Calculated properties

When half-Heusler MgPdSb in F-43m is calculated with GGA-PBEsol, the density of states within about 0.4 eV of the Fermi energy is 0.393 states/eV per atom.

When AgSn in P3̄m1 is calculated with GGA-PBEsol, the out-of-plane (c-axis) ρλ product is 8.228 10⁻¹⁶ Ω m².

When C49 HfSi2 in Cmcm is calculated with GGA-PBEsol, the bulk modulus B0 is 142 GPa.

We ran GGA-PBEsol on ordered Sc₀.₅Al₀.₅N in P3m1 (-3% biaxial strain in the (0001) plane) and found that its directional harmonic mean hole mass ⟨1/mh*⟩⁻¹ is 2.037 m₀, its modulus of rigidity (Hill average) is 62.33 GPa, its modulus of elasticity (Hill average) is 168.1 GPa, its C11 is 295.5 GPa and its C12 is 137.5 GPa.